First-principles data

Compound  Symmetry  Case  Method  Average linear-response Hubbard U (r2SCAN) [eV]  Average metal–ligand intersite Hubbard V from linear response (r2SCAN) [eV]
MnV2Se3  P6_3/mmc, No. 194  element: V  r2SCAN+U+V  5.47  0.35
MnV2O3  C2/m, No. 12  element: V  r2SCAN+U+V  5.70  0.76